First-principles data

FeSi-type AlPt, (001) facet, d_slab = 9.8 Å by PBE → average distance from each atom to its closest neighbor 2.560 Å, separation of the film's two opposite outermost atomic planes 8.071 Å, shortest nearest-neighbor distance 2.522 Å
Zn2MgS2Se (#156), (11-20) facet, d_slab = 7.8 Å by PBEsol → average distance from each atom to its closest neighbor 2.315 Å, separation of the film's two opposite outermost atomic planes 6.445 Å, shortest nearest-neighbor distance 2.245 Å
TiHfGe2 (#11), (010) facet, d_slab = 7.6 Å by PBEsol → average distance from each atom to its closest neighbor 2.569 Å, separation of the film's two opposite outermost atomic planes 5.997 Å, shortest nearest-neighbor distance 2.492 Å
chalcopyrite GaCuSe2 (#122), (110) facet, d_slab = 9.9 Å by PBEsol → average distance from each atom to its closest neighbor 2.371 Å, separation of the film's two opposite outermost atomic planes 8.700 Å, shortest nearest-neighbor distance 2.310 Å
SnTiSe4 (#12), sheet, 1 layer thick by PBE+D3(BJ) → average distance from each atom to its closest neighbor 2.600 Å, thickness t measured between outermost atomic centres 3.182 Å, lattice parameter a 3.598 Å, cell parameter along the b axis 6.538 Å
ZrHgS3 (#167), (11-20) facet, d_slab = 6.6 Å by PBEsol → average distance from each atom to its closest neighbor 2.428 Å, separation of the film's two opposite outermost atomic planes 5.774 Å, shortest nearest-neighbor distance 2.390 Å
WMo2Si6 (C222), (001) surface, 19.9 Å film by PBE → average distance from each atom to its closest neighbor 2.535 Å, separation of the film's two opposite outermost atomic planes 17.75 Å, shortest nearest-neighbor distance 2.440 Å
GeS (R3m), (11-20) surface, 3.8 Å film by PBEsol → average distance from each atom to its closest neighbor 2.443 Å, separation of the film's two opposite outermost atomic planes 1.858 Å, shortest nearest-neighbor distance 2.443 Å
LiAlS2 (P3m1), (11-20) surface, 5.6 Å film by PBEsol → average distance from each atom to its closest neighbor 2.274 Å, separation of the film's two opposite outermost atomic planes 4.606 Å, shortest nearest-neighbor distance 2.150 Å
TaHfC2 (#123), (110) facet, d_slab = 9.0 Å by PBEsol → average distance from each atom to its closest neighbor 2.185 Å, separation of the film's two opposite outermost atomic planes 6.837 Å, shortest nearest-neighbor distance 2.061 Å
Pd2GeSi (#31), (100) facet, d_slab = 3.4 Å by PBE → average distance from each atom to its closest neighbor 2.321 Å, separation of the film's two opposite outermost atomic planes 2.875 Å, shortest nearest-neighbor distance 2.308 Å
hR3-CaSi2, (10-11) facet, d_slab = 6.5 Å by PBEsol → average distance from each atom to its closest neighbor 2.563 Å, separation of the film's two opposite outermost atomic planes 4.173 Å, shortest nearest-neighbor distance 2.361 Å
C (#166), sheet, 2 ML by rev-vdW-DF2 → average distance from each atom to its closest neighbor 1.423 Å, thickness t measured between outermost atomic centres 3.566 Å, average interlayer spacing 3.566 Å
wurtzite AlAs (P63mc), (11-20) surface, 8.0 Å film by PBEsol → average distance from each atom to its closest neighbor 2.426 Å, separation of the film's two opposite outermost atomic planes 6.452 Å, shortest nearest-neighbor distance 2.407 Å
Co3ZnSi5 (P3m1), (11-20) surface, 7.6 Å film by PBE → average distance from each atom to its closest neighbor 2.293 Å, separation of the film's two opposite outermost atomic planes 6.391 Å, shortest nearest-neighbor distance 2.239 Å
AlGaTi2 (#47), (110) facet, d_slab = 4.6 Å by PBEsol → average distance from each atom to its closest neighbor 2.711 Å, separation of the film's two opposite outermost atomic planes 2.472 Å, shortest nearest-neighbor distance 2.651 Å
HgNa2O2 (#139), (100) facet, d_slab = 5.2 Å by PBE → average distance from each atom to its closest neighbor 2.068 Å, separation of the film's two opposite outermost atomic planes 3.742 Å, shortest nearest-neighbor distance 1.985 Å
In5P2As3 (#160), (11-20) facet, d_slab = 6.4 Å by PBEsol → average distance from each atom to its closest neighbor 2.580 Å, separation of the film's two opposite outermost atomic planes 4.851 Å, shortest nearest-neighbor distance 2.512 Å
Zn2CdTe3 (#119), (100) facet, d_slab = 11.0 Å by PBEsol → average distance from each atom to its closest neighbor 2.633 Å, separation of the film's two opposite outermost atomic planes 9.348 Å, shortest nearest-neighbor distance 2.569 Å
Al3InP4 (#156), (11-20) facet, d_slab = 9.9 Å by PBE → average distance from each atom to its closest neighbor 2.379 Å, separation of the film's two opposite outermost atomic planes 8.761 Å, shortest nearest-neighbor distance 2.308 Å
GaInPSb (#156), (11-20) facet, d_slab = 8.4 Å by PBEsol → average distance from each atom to its closest neighbor 2.487 Å, separation of the film's two opposite outermost atomic planes 7.610 Å, shortest nearest-neighbor distance 2.345 Å
C16 Zr2Ni (I4/mcm), (101) surface, 4.0 Å film by r2SCAN → average distance from each atom to its closest neighbor 2.498 Å, separation of the film's two opposite outermost atomic planes 2.469 Å, shortest nearest-neighbor distance 2.420 Å
MoTaC2 (#187), (11-20) facet, d_slab = 4.4 Å by r2SCAN → average distance from each atom to its closest neighbor 2.086 Å, separation of the film's two opposite outermost atomic planes 2.770 Å, shortest nearest-neighbor distance 2.034 Å
NiPtGe2 (#11), (010) facet, d_slab = 3.6 Å by PBEsol → average distance from each atom to its closest neighbor 2.411 Å, separation of the film's two opposite outermost atomic planes 2.722 Å, shortest nearest-neighbor distance 2.380 Å
Nb2HfCN2 (#71), (001) facet, d_slab = 14.1 Å by PBEsol → average distance from each atom to its closest neighbor 2.160 Å, separation of the film's two opposite outermost atomic planes 12.46 Å, shortest nearest-neighbor distance 2.065 Å
ZrSc2CaO6 (#14), (010) facet, d_slab = 7.7 Å by PBEsol → average distance from each atom to its closest neighbor 2.019 Å, separation of the film's two opposite outermost atomic planes 7.167 Å, shortest nearest-neighbor distance 1.908 Å
GeIn2Te4 (R3m), sheet, 2 layers by r2SCAN+rVV10 → average distance from each atom to its closest neighbor 2.890 Å, thickness t measured between outermost atomic centres 24.36 Å, average interlayer spacing 13.77 Å
BiSb3S3Te3 (#8), sheet, 2 ML by PBE+D3(BJ) → average distance from each atom to its closest neighbor 2.689 Å, thickness t measured between outermost atomic centres 16.69 Å, average interlayer spacing 9.372 Å
TiTaCN (R3m), (11-20) surface, 7.7 Å film by PBEsol → average distance from each atom to its closest neighbor 2.067 Å, separation of the film's two opposite outermost atomic planes 6.199 Å, shortest nearest-neighbor distance 1.993 Å
Ni2Pd3PtSi3 (#38), (010) facet, d_slab = 15.9 Å by PBEsol → average distance from each atom to its closest neighbor 2.341 Å, separation of the film's two opposite outermost atomic planes 14.65 Å, shortest nearest-neighbor distance 2.271 Å
Ni3Fe4 (#12), (110) facet, d_slab = 11.8 Å by PBE → average distance from each atom to its closest neighbor 2.400 Å, separation of the film's two opposite outermost atomic planes 10.78 Å, shortest nearest-neighbor distance 2.319 Å
Zn2HgCd2S5 (#160), (11-20) facet, d_slab = 4.1 Å by PBE → average distance from each atom to its closest neighbor 2.379 Å, separation of the film's two opposite outermost atomic planes 2.628 Å, shortest nearest-neighbor distance 2.266 Å